Computed values

compound & space group & system & functional & remark & E_f [eV] \\
\hline
Rb2TeO4 & I4/mmm, #139 & neutral H at an interstitial site, 35-atom host supercell, chemical potentials taken from the elemental phases & rev-vdW-DF2 & doubtful: it includes the strain energy of another functional's geometry & -0.59 \\